Calculated properties

Within r²SCAN, HfZrGe in P-62m is found to have an ω<sub>p</sub> of 2.86 eV, a √⟨v_F²⟩ of 3.83 ×10⁵ m/s, a bulk resistivity × electron mean free path of 24.0 ×10⁻¹⁶ Ω m², a smallest principal plasma frequency of 1.78 eV, a maximum Drude plasma frequency of 4.26 eV and a resistivity scaling figure of merit ρλ for the best axis of 10.8 ×10⁻¹⁶ Ω m².
Within r²SCAN, Ca<sub>3</sub>MgPd<sub>2</sub> in Immm is found to have an elastic tensor component C<sub>11</sub> of 55.0 GPa, an elastic tensor component C<sub>12</sub> of 36.2 GPa, an elastic tensor component C<sub>13</sub> of 35.1 GPa, an elastic tensor component C<sub>22</sub> of 58.5 GPa, an elastic tensor component C<sub>23</sub> of 29.6 GPa and an elastic tensor component C<sub>33</sub> of 77.6 GPa.
Within r²SCAN, MnCu7 in Fm-3m (remark: metallic, and in good metals electrons carry most of the heat) is found to have a Wiedemann–Franz estimate of the electron thermal conductivity in PBEsol at room temperature of 86 W/mK, a Pugh ratio (K/G) of 2.62, a longitudinal elastic wave velocity (v<sub>l</sub>) of 5.07 km s⁻¹, a S-wave velocity V<sub>S</sub> of 2.55 km s⁻¹, a Debye-averaged speed of sound of 2.86 km s⁻¹, a Debye temperature θ<sub>D</sub> of 373 K and a minimum lattice contribution to the thermal conductivity of 1.1 W/mK.
ScRhCuAu in Pmmm was studied in r²SCAN, where its EFG tensor eigenvalue V<sub>zz</sub> for Sc equals -1.28 ×10²¹ V/m², its η of the EFG at Sc equals 0.58, its absolute value of eQV_zz/h at the scandium nucleus equals 6.82 MHz, its max. NQR freq. (Sc) equals 1.41 MHz, its EFG tensor eigenvalue V<sub>zz</sub> for Rh equals -9.76 ×10²¹ V/m² and its η of the EFG at Rh equals 0.44.